Simulation summary

| compound | symmetry | case | theory | remark | highest optical phonon frequency at Γ [cm^-1] |
|---|---|---|---|---|---|
| CuAgBi | P63mc | on the lattice of CuInBi | r²SCAN | without LO-TO splitting | 181 |
| Ti3InSi2 | P4/mmm | - | PET-OMAD-S (machine-learned potential) | without LO-TO splitting | 369 |